Computed values

crystal & symmetry & method & result \\
\hline
Cm$_2$AuP$_2$O & C2/m & DFT (r2SCAN) & EFG tensor eigenvalue V$_{zz}$ for Au 56.3 ×10²¹ V/m²; EFG asymmetry (Au) 0.29; magnitude of the Au quadrupole coupling constant 744 MHz; position of the highest-frequency peak in the gold NQR spectrum 377 MHz \\
Ca$_2$IrO$_4$ & I4$_1$/acd & DFT (r2SCAN) & EFG tensor eigenvalue V$_{zz}$ for Ir 16.3 ×10²¹ V/m²; EFG asymmetry (Ir) 0.00 \\